crystal & case & method & remark & quadrupole coupling C_Q of ¹¹⁵In [MHz] \\
\hline
low-density non-crystalline InGaZnO₄ (mass density 4.75 g/cm³) & In atom (bonded to 6 O; 3.47 Å from the defect) at interstitial H (charge -1; as H on metal; nearest metals Ga at 1.7 Å, Zn at 1.8 Å, Ga at 3.1 Å, In at 3.4 Å and In at 3.5 Å) & HSE06 on r2SCAN geometries & such values missed their lab check, which had only other elements; a learned potential made the glass; usually not the lowest form at this charge & -229 \\